Computed values

clean Ru(0001), dicobalt hexacarbonyl tert-butylacetylene adsorbed on a full inhibitor layer of aniline (bound by aniline → C6H6N* + ½ H2; 1.9 per nm²), less one molecule per cell,, 1.57 nm² supercell by optB88-vdW//r2SCAN+rVV10 (remark: not checked against measurements) → adsorption energy for molecular (undissociated) adsorption, negative if favourable -6.06 eV
bare TiN(100), Mo(CO)6 adsorbed on a full inhibitor layer of thiophene (bound by thiophene → C4H3S* + ½ H2; 3.9 per nm²), less one molecule per cell,, 1.78 nm² cell by rev-vdW-DF2//r2SCAN+rVV10 (remark: not checked against measurements) → adsorption energy for molecular (undissociated) adsorption, negative if favourable -0.77 eV
clean Cu(111), H2O adsorbed on a full inhibitor layer of CF3COOH (bound by CF3COOH → C2O2F3* + ½ H2; 6.1 per nm²), 1.48 nm² supercell by r2SCAN+rVV10 (remark: this method missed its lab check on layers' densities and losses; includes a rearrangement of the surface) → adsorption energy for molecular (undissociated) adsorption, negative if favourable -0.95 eV
a-HfO2 with an OH site density of 6.7 sites/nm², trimethylgallium adsorbed on a full inhibitor layer of butanethiol (bound by BuSH + OH* → C4H9S* + H2O; 3.3 per nm²), 1.19 nm² supercell by HSE06-D3(BJ)//r2SCAN+rVV10 (remark: not checked against measurements; one patch of a glass that a learned potential made) → adsorption energy for molecular (undissociated) adsorption, negative if favourable -1.04 eV